Calculated properties

RbPb2Br5 (I4/mcm), neutral V_Pb, 32 atoms/cell by r2SCAN -> average outward displacement of the defect's nearest neighbors 0.237 Å, largest displacement of a host atom 1.907 Å
Cd5ZnSe5Te (Pmm2), neutral Cd vacancy (site 3 of 5), 24-atom cell by HSE06 -> average outward displacement of the defect's nearest neighbors -0.391 Å, largest displacement of a host atom 1.199 Å
BaMnIrAs2 (I-4m2), neutral V_Ba, 25 atoms/cell by r2SCAN (remark: not the ground state) -> average outward displacement of the defect's nearest neighbors 0.021 Å, largest displacement of a host atom 0.197 Å
Ga3AlSb4 (C2221), neutral V_Ga (site 1 of 2), 32 atoms/cell by r2SCAN -> average outward displacement of the defect's nearest neighbors -0.240 Å, largest displacement of a host atom 0.269 Å
Mg2Th (Fd-3m), neutral Mg_Th, 24 atoms/cell by r2SCAN -> average outward displacement of the defect's nearest neighbors -0.003 Å, largest displacement of a host atom 0.018 Å
VMn2Al5 (I4/mmm), neutral Al vacancy (next to 8 Al and 4 V), 32-atom cell by r2SCAN (remark: doubtful) -> average outward displacement of the defect's nearest neighbors -0.023 Å, largest displacement of a host atom 0.077 Å
Heusler ZrAu2In (Fm-3m), neutral In vacancy, 32-atom cell by r2SCAN -> average outward displacement of the defect's nearest neighbors -0.327 Å, largest displacement of a host atom 0.327 Å
PbGe3 (P-4m2), neutral Ge-on-Pb antisite, 32-atom cell by PBEsol -> average outward displacement of the defect's nearest neighbors -0.184 Å, largest displacement of a host atom 0.184 Å
Al4NP2As (Cm), neutral N_As, 32 atoms/cell by PBEsol -> average outward displacement of the defect's nearest neighbors -0.401 Å, largest displacement of a host atom 0.421 Å
Sc4ZnS2 (Cmcm), neutral Zn vacancy, 28-atom cell by r2SCAN -> average outward displacement of the defect's nearest neighbors -0.123 Å, largest displacement of a host atom 0.295 Å
LaPdCuZn (R3m), neutral V_Zn, 32 atoms/cell by r2SCAN -> average outward displacement of the defect's nearest neighbors -0.050 Å, largest displacement of a host atom 0.107 Å
CaAuCuGe2 (I-4m2), neutral V_Au, 25 atoms/cell by r2SCAN -> average outward displacement of the defect's nearest neighbors -0.221 Å, largest displacement of a host atom 0.223 Å